Formula  Symmetry  Theory  Average distance from Ga to its 9 nearest neighbors [angstrom]  Average distance from Al to its 9 nearest neighbors [angstrom]
Ca2Mg10AlGa3  C2  PBEsol  2.904  2.941